DFT results

r²SCAN gives rhodium at an interstitial site in W$_2$C (P$\bar{3}$1m) a Bader charge on Rh of -0.46 e, an atomic magnetic moment of rhodium of 0 μ_B, a relaxation volume ΔV$_{rel}$ of 13.6 Å³, a d$_{min}$(Rh-C) of 2.15 angstrom and a d$_{min}$(Rh-W) of 2.49 angstrom.
r²SCAN gives Rh_i in amorphous MgAl$_2$O$_4$ (charge q = 0, average of all cells) (remark: a learned potential made the glass) a Bader charge of Rh in the initial state of the migration of -0.23 e, a total magnetization at the starting point of the migration path of 1 μ_B, a closest-atom distance from Rh at the starting site for migration of 2.08 angstrom and a lattice strain energy of the amorphous network before the migration jump of 1.06 eV.
r²SCAN gives cleavage through a sheet of Rh on Ru sites in the (0001) plane of Ru (P63/mmc) (3.95 Rh per nm² or 1 per 4 primitive cells of the plane, neutral cell, cut between atomic planes 2.13 Å apart, with Rh on the relaxed surface after cleaving) a Bader charge on Rh of -0.26 e, a d$_{min}$(Rh-Ru) of 2.614 angstrom and a height h_Rh above the highest host surface atom of 0.06 angstrom.
r²SCAN gives an isolated Rh atom dissolved in compacted a-SiO$_2$ (charge q = +1, average of all cells) (remark: the glass is a bond-switching model) a Bader charge of Rh in the initial state of the migration of 0.73 e, a total magnetization at the starting point of the migration path of 2 μ_B, a closest-atom distance from Rh at the starting site for migration of 2.36 angstrom and a lattice strain energy of the amorphous network before the migration jump of 0.36 eV.
r²SCAN predicts that Rh migration by the vacancy mechanism in WSi2 (I4/mmm) (on W's site, paired with a vacancy of W) has a Bader charge on Rh in the most stable configuration of -0.75 e, a magnetic moment of Rh in the lowest-energy state of 0 μ_B, a defect relaxation volume in the ground state of -3.3 Å³, a shortest Rh-Si distance in the lowest-energy state of 2.55 angstrom and a shortest Rh-W distance in the lowest-energy state of 3.15 angstrom.
r²SCAN gives interstitial Rh in wurtzite GaN (P63mc) (charge +3, atom: Rh with 6 N at 2.15 to 2.21 Å and 6 Ga at 2.32 to 2.76 Å, part of the defect) a ground-state Bader charge of Rh of 0.74 e.
r²SCAN predicts that an extra Rh atom in borosilicate glass with four B to 15 Si (charge +2, mean over cells' lowest sites) (remark: the glass is a bond-switching model) has a Bader charge on the Rh atom of 1.19 e and a total spin moment of the cell of 2 μ_B.
r²SCAN predicts that a single extra Rh atom in B- and P-containing silicate glass (BPSG) with 3 B and 2 P per 14 Si (charge -1 e, most stable site in each amorphous cell, cell-averaged) (remark: the glass is a bond-switching model) has a Bader charge on the Rh atom of 0.14 e and a total spin moment of the cell of 0.0 μ_B.
r²SCAN predicts that one extra Rh atom in TiC (Fm$\bar{3}$m) (kick-out configuration on an C site) has a Bader charge on Rh of -0.60 e, an atomic magnetic moment of rhodium of 0 μ_B, a relaxation volume ΔV$_{rel}$ of 20.1 Å³, a d$_{min}$(Rh-C) of 2.04 angstrom and a d$_{min}$(Rh-Ti) of 2.28 angstrom.